| Formula | Case | Functional | Remark | Result |
|---|---|---|---|---|
| polar orthorhombic (Pca21) HfO2 with Sc on 12.5% of the cation sites and compensating vacancies on 3.12% of the O sites | (111) film at -2% biaxial strain, one quasi-random Hf28Sc4O62 cell, uniform polarization reversal with oxygen crossing the cation planes, through Pbcm | r²SCAN+rVV10 | includes an atom's hop to another site | volume per cation site (at the transition state) 31.82 Å³; calculated band gap (at the transition state) 3.89 eV |
| Hf0.75Zr0.25O2:Ti (Pca2₁, Ti on 3.12% of cation sites) | stress-free, Hf23Zr8TiO64 SQS supercell, one configuration | r²SCAN+rVV10 | - | volume per cation site 33.16 Å³; mean polar displacement of the anions from their fluorite sites 0.286 Å |
| Hf0.75Zr0.25O2:Ge (Pca2₁, Ge on 6.25% of cation sites) | stress-free, Hf23Zr7Ge2O64 SQS supercell, one configuration | r²SCAN+rVV10 | - | volume per cation site 33.25 Å³; mean polar displacement of the anions from their fluorite sites 0.240 Å |
| wurtzite AlN with Ca on 8.33% of the cation sites and Zr on 8.33% of the cation sites | (0001) film at +3% biaxial strain, one quasi-random Al40Ca4Zr4N48 cell, lowest unconstrained path found for polarization reversal in 48 formula units | r²SCAN+rVV10 | - | volume per cation site (at the transition state) 23.29 Å³; c/a ratio (at the transition state) 1.493; calculated band gap (at the transition state) 2.65 eV |
| wurtzite ZnS with 33.3% Cd on the cation sublattice | stress-free, Zn32Cd16S48 SQS supercell, one configuration | r²SCAN+rVV10 | - | volume per cation site 42.20 Å³; c/a ratio 1.637; mean internal parameter u 0.3747 |
| zinc-blende-type ZnO alloyed with Co at a cation fraction of 8.33% | stress-free, Zn44Co4O48 SQS supercell, one configuration | r²SCAN+rVV10 | an electronic state is unsure | volume per cation site 23.38 Å³; net spin moment of the cell (from a start with parallel spins) 12.1 μB |
| AlN in the flat-layer P6_3/mmc-type hexagonal structure (planarity imposed), 33.3% of cation sites occupied by Y | epitaxially strained to the (0001) plane of the wurtzite phase at -1% biaxial strain, single Al32Y16N48 SQS | r²SCAN+rVV10 | - | volume per cation site 23.93 Å³; c/a ratio 1.521; mean in-plane stress (positive if tensile) -20.8 GPa |
| cation-deficient wurtzite ZnO with 2.08% of cation sites vacant to compensate Sn on 2.08% of cation sites | stress-free, Zn46SnO48 SQS supercell, one configuration | r²SCAN+rVV10 | - | volume per cation site 23.53 Å³; c/a ratio 1.600; mean internal parameter u 0.3865 |
| rock salt ZnO with Na on 16.7% of the cation sites and Y on 16.7% of the cation sites | stress-free, one quasi-random Zn32Na8Y8O48 cell | r²SCAN+rVV10 | - | volume per cation site 21.61 Å³ |
| cation-deficient wurtzite ZnO with 6.25% of cation sites vacant to compensate La on 12.5% of cation sites | zero stress, single Zn39La6O48 SQS, homogeneous polarization switching via the nonpolar h-BN-like phase | r²SCAN+rVV10 | - | volume per cation site (at the transition state) 23.88 Å³; c/a ratio (at the transition state) 1.339; calculated band gap (at the transition state) 1.65 eV |
| polar o-ZrO2 with 6.25% of the cations replaced by Ga and 1.56% of the O sites left vacant as compensation | epitaxially strained to the (001) plane of the polar phase at 0% biaxial strain, in its own lowest-energy orientation, single Zr30Ga2O63 SQS | r²SCAN+rVV10 | - | volume per cation site 33.73 Å³; mean in-plane stress (positive if tensile) 0.0 GPa |
| La-doped ferroelectric HfO2 (Pca21, 12.5% cation substitution, 3.12% of O sites vacant for charge compensation) with dopants filling adjacent (001) cation planes one after another | relaxed lattice, Hf28La4O62 simulation cell | r²SCAN+rVV10 | the polar phase is strongly distorted | volume per cation site 34.35 Å³; mean polar displacement of the anions from their fluorite sites 0.235 Å |
| wurtzite GaN with Li on 8.33% of the cation sites and Zr on 16.7% of the cation sites | stress-free, one quasi-random Ga36Zr8Li4N48 cell | r²SCAN+rVV10 | - | volume per cation site 23.91 Å³; c/a ratio 1.586; mean internal parameter u 0.3833 |
| HfO2:Ti (Pca2₁, Ti on 6.25% of cation sites) | (111) thin film, in-plane biaxial strain -2%, one Hf30Ti2O64 quasirandom supercell, homogeneous ferroelectric switching along the Pbcm path in which O²⁻ penetrates the cation planes | r²SCAN+rVV10 | - | volume per cation site (at the transition state) 31.54 Å³; calculated band gap (at the transition state) 3.52 eV |
| polar o-phase Hf0.5Zr0.5O2 (Pca21, No. 29) with anion-site fractions of 3.12% N and 3.12% F | stress-free boundary conditions, one quasirandom Hf16Zr16O60N2F2 simulation cell, whole-cell polarization switching that swaps polar and spacer layers | r²SCAN+rVV10 | - | volume per cation site (at the transition state) 33.78 Å³; calculated band gap (at the transition state) 4.40 eV |
| polar orthorhombic (Pca21) ZrO2 with Ge on 6.25% of the cation sites and Sn on 6.25% of the cation sites | stress-free, Zr28Ge2Sn2O64 SQS supercell, one configuration | r²SCAN+rVV10 | - | volume per cation site 33.96 Å³; mean polar displacement of the anions from their fluorite sites 0.204 Å |
| rs-ZnO with 16.7 cation% Na and 16.7 cation% Ga | stress-free, Zn32Na8Ga8O48 SQS supercell, one configuration | r²SCAN+rVV10 | - | volume per cation site 19.51 Å³ |
| polar o-ZrO2 with 6.25% of the cations replaced by Eu and 1.56% of the O sites left vacant as compensation | fully relaxed, one Zr30Eu2O63 SQS, lowest unconstrained polarization switching pathway found for 32 f.u. | r²SCAN+rVV10 | 4f levels left out | volume per cation site (at the transition state) 34.41 Å³; calculated band gap (at the transition state) 4.32 eV |
| polar o-ZrO2 with 6.25% of the cations replaced by Er and 1.56% of the O sites left vacant as compensation | epitaxially strained to the (001) plane of the polar phase at 0% biaxial strain, in its own lowest-energy orientation, single Zr30Er2O63 SQS | r²SCAN+rVV10 | - | volume per cation site 34.22 Å³; mean in-plane stress (positive if tensile) 0.0 GPa |
| La:ZrO2 in the antipolar Pbca phase, 6.25 cation% La, with compensating V_O on 1.56% of O sites | epitaxially strained to the (001) plane of the polar phase at +2% biaxial strain, in its own lowest-energy orientation, single Zr30La2O63 SQS | r²SCAN+rVV10 | - | volume per cation site 34.95 Å³; mean in-plane stress (positive if tensile) 6.2 GPa |
| rock salt AlN with Ga on 4.17% of the cation sites and Gd on 4.17% of the cation sites | stress-free, one quasi-random Al44Ga2Gd2N48 cell | r²SCAN+rVV10 | - | volume per cation site 17.24 Å³ |
| vacancy-compensated Zr-doped Al0.75Sc0.25N in the layered hexagonal phase, kept flat, with 6.25% Zr and 2.08% vacancies per cation site | epitaxially strained to the (0001) plane of the wurtzite phase at 0% biaxial strain, single Al32Sc12Zr3N48 SQS | r²SCAN+rVV10 | - | volume per cation site 20.94 Å³; c/a ratio 1.376; mean in-plane stress (positive if tensile) -20.8 GPa |